First-principles data

crystal & case & functional & remark & result \\
\hline
Si–N bond scission by N(CH$_{3}$)$_{4}$⁺/OH⁻ in water for the Si(NHSiH$_{3}$)F$_{2}$-NHSiH$_{3}$ cluster model of silicon nitride & 3 extra explicit H2O, [preassociated etchant] = 1 M, associative mechanism & LC-ωPBE-D3(BJ)/SMD//B3LYP-D4 & this method missed its lab check; ωB97M-V's Si-N barriers are far below those from measured etch rates & ΔG‡(25 °C, largest rise from reactants or any earlier minimum) 49.4 kJ mol⁻¹; log10 of the per-bond transition state theory rate in s⁻¹ at 25 °C with 1 M preformed etchant complex 4.1 \\
Si–N bond cleavage by aqueous H$_{2}$F$_{3}$⁻ in the silicon nitride cluster model Si(NHSiH$_{3}$)F$_{2}$-NHSiH$_{3}$ & explicit solvation by 3 further H2O, 1 mol dm⁻³ etchant, by an associative mechanism & ωB97M-V/C-PCM//B3LYP-D4 & this method missed its lab check; rough, as its top isn't a saddle; ωB97M-V's Si-N barriers are far below those from measured etch rates & ΔG‡(25 °C, largest rise from reactants or any earlier minimum) 53.6 kJ mol⁻¹; base-10 logarithm of the per-bond Eyring rate in s⁻¹ at 25 °C and an etchant concentration of 1 mol L⁻¹ 3.4 \\
aqueous cleavage of the Ge-Si bond of Ge(OH)2-Si on an edge of a ten-atom cage cut from silicon and capped with H, as on a (100) face, with Si elsewhere (a cluster model of SiGe) by OH⁻ & explicit solvation by 3 further H2O, 1 mol dm⁻³ etchant, by an associative mechanism & ωB97M-V/SMD//B3LYP-D4 & this method missed its lab check; ωB97M-V's barriers for Ge and SiGe are far above those from measured etch rates & ΔG‡(25 °C, largest rise from reactants or any earlier minimum) 66.3 kJ mol⁻¹; base-10 logarithm of the per-bond Eyring rate in s⁻¹ at 25 °C and an etchant concentration of 1 mol L⁻¹ 1.2; per-bond log_10(k$_{TST}$/L mol⁻¹ s⁻¹) at 25 °C in the dilute limit 1.2 \\
the aqueous cleavage of the Si-N bond of Si(NH2)2(OH)-NHSiH3 (a cluster model of silicon nitride) by H3PO4 & 3 further explicit waters, etchant at 1 mol/L, an alternative to the lowest path found, associative path & ωB97M-V/SMD//B3LYP-D4 & this method missed its lab check; ωB97M-V's Si-N barriers are far below those from measured etch rates & ΔG‡(25 °C, largest rise from reactants or any earlier minimum) 55.7 kJ mol⁻¹ \\
SiF$_{3}$-OAl(OH)$_{3}$⁻ Si-O bond cleaved by OH⁻ in water (cluster model of Al silicate) & explicit solvation by 3 further H2O, 1 mol dm⁻³ etchant, by an associative mechanism & LC-ωPBE-D3(BJ)/SMD//B3LYP-D4 & this method missed its lab check; continuum solvation is poor at so high a charge; the metal has fewer neighbors than in many solids, so may react far more easily than its film; the metal may hold too few waters; forms with a further bridge, which can be much lower, were left out & ΔG‡(25 °C, largest rise from reactants or any earlier minimum) 70.5 kJ mol⁻¹; base-10 logarithm of the per-bond Eyring rate in s⁻¹ at 25 °C and an etchant concentration of 1 mol L⁻¹ 0.4 \\
aqueous cleavage of the Si-O bond of SiF3-OAl(OH)3⁻ (a cluster model of a silicate of Al) by water & extra explicit H2O: 3, medium: pure water, mechanism: associative & LC-ωPBE-D3(BJ)/SMD//B3LYP-D4 & this method missed its lab check; the metal has fewer neighbors than in many solids, so may react far more easily than its film; the metal may hold too few waters; forms with a further bridge, which can be much lower, were left out & ΔG‡(25 °C, largest rise from reactants or any earlier minimum) 49.7 kJ mol⁻¹; log₁₀(k$_{TST}$/s⁻¹) per bond (pure H₂O, 25 °C) 4.1 \\
aqueous cleavage of the Si-O bond of Si(OH)3-OSO2OH (a cluster model of SiO2 in sulfuric acid) by H2PO4⁻ & explicit solvation by 3 further H2O, 1 mol dm⁻³ etchant, by an associative mechanism & LC-ωPBE-D3(BJ)/SMD//B3LYP-D4 & this method missed its lab check & ΔG‡(25 °C, largest rise from reactants or any earlier minimum) 28.1 kJ mol⁻¹; base-10 logarithm of the per-bond Eyring rate in s⁻¹ at 25 °C and an etchant concentration of 1 mol L⁻¹ 7.9 \\
aqueous cleavage of the Si-C bond of SiF3-CH2SiH3 (a cluster model of SiC or SiCO) by F⁻ with NH4⁺ & 3 extra explicit H2O, [preassociated etchant] = 1 M, associative alternative to the lowest-energy path found & ωB97M-V/C-PCM//B3LYP-D4 & this method missed its lab check; rough, as a constrained structure stands in for a saddle & ΔG‡(25 °C, largest rise from reactants or any earlier minimum) 141.5 kJ mol⁻¹ \\
the aqueous cleavage of the Si-O bond of SiF3-OZr(OH)3 (a cluster model of a silicate of Zr) by OH⁻ & 3 further explicit waters, etchant at 1 mol/L, an alternative to the lowest path found, associative path & LC-ωPBE-D3(BJ)/SMD//B3LYP-D4 & this method missed its lab check; the metal has fewer neighbors than in many solids, so may react far more easily than its film; the metal may hold too few waters; forms with a further bridge, which can be much lower, were left out & ΔG‡(25 °C, largest rise from reactants or any earlier minimum) 67.0 kJ mol⁻¹ \\
cluster-model (Si10, H-capped, (100)-like) edge Si(OH)$_{2}$-Si bond under oxidation by H$_{2}$O$_{2}$ with NH$_{3}$ in aqueous solution & stepwise oxidation mechanism, with 3 additional explicit waters, etchant as a preformed complex at 1 M & ωB97M-V/SMD//B3LYP-D4 & this method missed its lab check & ΔG‡(25 °C, largest rise from reactants or any earlier minimum) 45.5 kJ mol⁻¹; log10 of the per-bond transition state theory rate in s⁻¹ at 25 °C with 1 M preformed etchant complex 4.8 \\
the aqueous oxidation of the Ge-Si bond of Ge(SiH3)3-SiH3 (a cluster model of SiGe) by H2O2 with NH3 & 3 further explicit waters, etchant at 1 mol/L, its parts already together, an alternative to the lowest path found, multistep oxidation & PBE0-D3(BJ)/SMD//B3LYP-D4 & this method missed its lab check; ωB97M-V's barriers for Ge and SiGe are far above those from measured etch rates & ΔG‡(25 °C, largest rise from reactants or any earlier minimum) 63.7 kJ mol⁻¹ \\
water attack on B(OH)$_{2}$–OSi(OH)$_{3}$ with B–O bond rupture in the aqueous phase (molecular model of borosilicate glass) & no further explicit waters, etchant at 1 mol/L, direct path with no adduct & r2SCAN-D4/SMD//B3LYP-D4 & this method missed its lab check & ΔG‡(25 °C, largest rise from reactants or any earlier minimum) 133.4 kJ mol⁻¹; log₁₀(k$_{TST}$/s⁻¹) per bond (pure H₂O, 25 °C) -10.6 \\
reaction in which H$_{2}$O$_{2}$ in water oxidizes the germanium–silicon bond of the SiGe model cluster GeH$_{2}$(SiH$_{3}$)-SiH$_{3}$ & concerted oxidation pathway, an alternative to the lowest one located, 6 additional explicit waters, etchant concentration 1 mol/L & r2SCAN-D4/SMD//B3LYP-D4 & this method missed its lab check; ωB97M-V's barriers for Ge and SiGe are far above those from measured etch rates & ΔG‡(25 °C, largest rise from reactants or any earlier minimum) 78.1 kJ mol⁻¹ \\
reaction Si(C(CH$_{3}$)$_{3}$)(OH)$_{2}$-OSiH$_{3}$ + HF + H$_{3}$O⁺ in water that cleaves the Si-O bond (cluster model of low-k film or silane monolayer) & 3 extra explicit H2O, [preassociated etchant] = 1 M, associative alternative to the lowest-energy path found & r2SCAN-D4/SMD//B3LYP-D4 & this method missed its lab check & ΔG‡(25 °C, largest rise from reactants or any earlier minimum) 74.4 kJ mol⁻¹ \\
HF attack on SiF$_{3}$-C(SiH$_{3}$)$_{3}$ (a cluster representing SiC or SiCO) in water leading to Si–C cleavage & explicit solvation by 3 further H2O, 1 mol dm⁻³ etchant, by an associative mechanism & ωB97M-V/C-PCM//B3LYP-D4 & this method missed its lab check & ΔG‡(25 °C, largest rise from reactants or any earlier minimum) 143.7 kJ mol⁻¹; base-10 logarithm of the per-bond Eyring rate in s⁻¹ at 25 °C and an etchant concentration of 1 mol L⁻¹ -12.4 \\
aqueous cleavage of the Si-O bond of Si(C$_{6}$H$_{5}$)(OH)$_{2}$-OSiH$_{3}$ (a cluster model of a low-k film or a silane's monolayer) by HF with H$_{3}$O⁺ & 3 extra explicit H2O, [preassociated etchant] = 1 M, associative mechanism & r2SCAN-D4/SMD//B3LYP-D4 & this method missed its lab check & ΔG‡(25 °C, largest rise from reactants or any earlier minimum) 50.2 kJ mol⁻¹; log10 of the per-bond transition state theory rate in s⁻¹ at 25 °C with 1 M preformed etchant complex 4.0 \\
Si–Ge bond cleavage in SiH(GeH$_{3}$)$_{2}$-GeH$_{3}$ (a cluster model of SiGe) by HF together with H$_{3}$O⁺ in aqueous solution & 3 extra explicit H2O, [preassociated etchant] = 1 M, direct route, no adduct & r2SCAN-D4/SMD//B3LYP-D4 & this method missed its lab check; a lower path may exist; ωB97M-V's barriers for Ge and SiGe are far above those from measured etch rates & ΔG‡(25 °C, largest rise from reactants or any earlier minimum) 138.6 kJ mol⁻¹; log10 of the per-bond transition state theory rate in s⁻¹ at 25 °C with 1 M preformed etchant complex -11.5 \\
acid-promoted Si-C bond cleavage of Si(OH)$_{3}$-C$_{6}$H$_{5}$ by H$_{3}$O⁺ in aqueous solution, a cluster model for as-deposited and plasma-treated low-k dielectrics & 3 more waters included explicitly, 1 mol dm⁻³ etchant, proceeds directly with no adduct & PBE0-D3(BJ)/SMD//B3LYP-D4 & this method missed its lab check; probably too high, as the hydronium must stay beside the bond & ΔG‡(25 °C, largest rise from reactants or any earlier minimum) 117.9 kJ mol⁻¹; base-10 logarithm of the per-bond Eyring rate in s⁻¹ at 25 °C and an etchant concentration of 1 mol L⁻¹ -7.9 \\
Si–O bond cleavage in Si(OSiH$_{3}$)(OH)$_{2}$-OSiH$_{3}$ (a cluster model of SiO$_{2}$) by H$_{3}$PO$_{4}$ in aqueous solution & explicit solvation +1 H₂O, etchant 1 mol·L⁻¹, associative alternative to the lowest path located & LC-ωPBE-D3(BJ)/SMD//B3LYP-D4 & this method missed its lab check; a structure keeps a stray imaginary mode & ΔG‡(25 °C, largest rise from reactants or any earlier minimum) 79.8 kJ mol⁻¹ \\
Zr–O bond cleavage in Zr(OH)F$_{2}$-OZr(OH)$_{3}$ (a cluster model of ZrO$_{2}$) by HCl in aqueous solution & 3 additional H2O treated explicitly, pre-associated etchant at 1 mol dm⁻³, initial addition of the new group to the metal as an alternative to the lowest route found & LC-ωPBE-D3(BJ)/SMD//B3LYP-D4 & this method missed its lab check; the metal has fewer neighbors than in many solids, so may react far more easily than its film; the metal may hold too few waters; ωB97M-V's barriers on metals are below measured ones; forms with a further bridge, which can be much lower, were left out & ΔG‡(25 °C, largest rise from reactants or any earlier minimum) 66.8 kJ mol⁻¹ \\
aqueous AlCl₂(H₂O)-OAl(OH)₂(H₂O) + H₂O₂ reaction (Al–O cleaved, etchant O–O bond preserved, Al₂O₃ cluster model) & 3 further explicit waters, etchant at 1 mol/L, an alternative to the lowest path found, a path on which the metal first binds the new group & ωB97M-V/SMD//B3LYP-D4 & this method missed its lab check; the metal has fewer neighbors than in many solids, so may react far more easily than its film; the metal may hold too few waters; ωB97M-V's barriers on metals are below measured ones; forms with a further bridge, which can be much lower, were left out & ΔG‡(25 °C, largest rise from reactants or any earlier minimum) 60.7 kJ mol⁻¹ \\
water-induced Si–O bond scission in aqueous Si(OH)$_{2}$F-OSiH$_{3}$ (a molecular model of SiO$_{2}$) & no further explicit waters, etchant at 1 mol/L, an alternative to the lowest path found, associative path & PBE0-D3(BJ)/SMD//B3LYP-D4 & this method missed its lab check & ΔG‡(25 °C, largest rise from reactants or any earlier minimum) 124.2 kJ mol⁻¹ \\
Si–C bond breaking by HF molecules in aqueous solution for SiF$_{3}$–CH$_{2}$Cl, a cluster model of an unexposed or plasma-treated low-k dielectric film & explicit solvation by 3 further H2O, 1 mol dm⁻³ etchant, by an associative mechanism & DLPNO-CCSD(T)/CBS//B3LYP-D4 plus ωB97M-V/SMD solvation & this method missed its lab check & ΔG‡(25 °C, largest rise from reactants or any earlier minimum) 139.9 kJ mol⁻¹; base-10 logarithm of the per-bond Eyring rate in s⁻¹ at 25 °C and an etchant concentration of 1 mol L⁻¹ -11.7 \\
aqueous Si(OH)F$_{2}$-OSi(OH)$_{3}$ + H$_{2}$F$_{3}$⁻ reaction (Si–O cleavage, SiO$_{2}$ cluster model) & associative alternative to the lowest reaction path identified, at 1 M etchant with 3 more explicit waters & ωB97M-V/C-PCM//B3LYP-D4 & this method missed its lab check & ΔG‡(25 °C, largest rise from reactants or any earlier minimum) 32.1 kJ mol⁻¹ \\
aqueous SiH(GeH$_{3}$)(SiH$_{3}$)-GeH$_{3}$ + OH⁻ reaction (Si–Ge cleavage, SiGe cluster model) & explicit solvation by 3 further H2O, 1 mol dm⁻³ etchant, by an associative mechanism & r2SCAN-D4/SMD//B3LYP-D4 & this method missed its lab check; ωB97M-V's barriers for Ge and SiGe are far above those from measured etch rates & ΔG‡(25 °C, largest rise from reactants or any earlier minimum) 52.2 kJ mol⁻¹; base-10 logarithm of the per-bond Eyring rate in s⁻¹ at 25 °C and an etchant concentration of 1 mol L⁻¹ 3.6 \\
aqueous HO$_{2}$⁻ etching of the Ti-N bond in TiF$_{3}$-NH$_{2}$, the O-O bond of the etchant unbroken (cluster model of oxidised TiN_x surfaces) & 3 additional explicit H₂O, etchant at 1 mol L⁻¹, path starting with binding of the new group at the metal center & LC-ωPBE-D3(BJ)/SMD//B3LYP-D4 & this method missed its lab check; the metal has fewer neighbors than in many solids, so may react far more easily than its film; the metal may hold too few waters; ωB97M-V's barriers on metals are below measured ones & ΔG‡(25 °C, largest rise from reactants or any earlier minimum) 39.8 kJ mol⁻¹; base-10 logarithm of the per-bond Eyring rate in s⁻¹ at 25 °C and an etchant concentration of 1 mol L⁻¹ 5.8 \\
water attack that cleaves the Zr–N bond of the oxidized zirconium nitride surface model Zr(OH)$_{3}$-NHZr(OH)$_{3}$ in an aqueous medium & model with 3 extra explicit waters, bond hydrolysis in pure water & r2SCAN-D4/SMD//B3LYP-D4 & this method missed its lab check; rough, as its top isn't a saddle; the metal has fewer neighbors than in many solids, so may react far more easily than its film; the metal may hold too few waters; ωB97M-V's barriers on metals are below measured ones; forms with a further bridge, which can be much lower, were left out & ΔG‡(25 °C, largest rise from reactants or any earlier minimum) 46.2 kJ mol⁻¹; log₁₀(k$_{TST}$/s⁻¹) per bond (pure H₂O, 25 °C) 4.7 \\
Si-O bond breaking by H2O, with assistance from H$_{3}$PO$_{4}$, in the water-solvated SiF$_{3}$-OSi(OSiH$_{3}$)$_{3}$ cluster model of SiO$_{2}$ & associative alternative to the lowest reaction path identified, at 1 M etchant with 3 more explicit waters & ωB97M-V/SMD//B3LYP-D4 & this method missed its lab check; rough, as a constrained structure stands in for a saddle & ΔG‡(25 °C, largest rise from reactants or any earlier minimum) 44.1 kJ mol⁻¹ \\
aqueous GeH$_{2}$(SiH$_{3}$)-SiH$_{3}$ + OH⁻ reaction (Ge–Si cleavage, SiGe cluster model) & 1 extra explicit H2O, etchant concentration 1 mol/L, direct, adduct-free & ωB97M-V/C-PCM//B3LYP-D4 & this method missed its lab check; with so few waters the barrier may be far off; ωB97M-V's barriers for Ge and SiGe are far above those from measured etch rates & ΔG‡(25 °C, largest rise from reactants or any earlier minimum) 80.3 kJ mol⁻¹; base-10 logarithm of the per-bond Eyring rate in s⁻¹ at 25 °C and an etchant concentration of 1 mol L⁻¹ -1.3 \\
the aqueous cleavage of the Si-N bond of Si(NHSiH3)2(NH2)-NHSiH3 (a cluster model of silicon nitride) by water (helped by H3PO4) & 3 further explicit waters, etchant at 1 mol/L, associative path & ωB97M-V/SMD//B3LYP-D4 & this method missed its lab check; another of the molecules may react from a side branch more easily; ωB97M-V's Si-N barriers are far below those from measured etch rates & ΔG‡(25 °C, largest rise from reactants or any earlier minimum) 33.0 kJ mol⁻¹; base-10 logarithm of the per-bond Eyring rate in s⁻¹ at 25 °C and an etchant concentration of 1 mol L⁻¹ 7.0 \\
Si–N scission by HF$_{2}$⁻(aq) at Si(NH$_{2}$)$_{2}$-NH in cyclo-Si(NH$_{2}$)$_{2}$NH(SiH$_{2}$NH)$_{3}$ (Si3N4 cluster model) & associative alternative to the lowest reaction path identified, at 1 M etchant with 3 more explicit waters & PBE0-D3(BJ)/SMD//B3LYP-D4 & this method missed its lab check; ωB97M-V's Si-N barriers are far below those from measured etch rates & ΔG‡(25 °C, largest rise from reactants or any earlier minimum) 56.5 kJ mol⁻¹ \\
cleavage of the Si–H bond in the SiH(SiH$_{3}$)(OH)–H cluster model of silicon by F⁻ in aqueous solution & explicit solvation by 3 further H2O, 1 mol dm⁻³ etchant, by an associative mechanism & ωB97M-V/SMD//B3LYP-D4 & this method missed its lab check & ΔG‡(25 °C, largest rise from reactants or any earlier minimum) 84.9 kJ mol⁻¹; base-10 logarithm of the per-bond Eyring rate in s⁻¹ at 25 °C and an etchant concentration of 1 mol L⁻¹ -2.1; per-bond log_10(k$_{TST}$/L mol⁻¹ s⁻¹) at 25 °C in the dilute limit -2.1 \\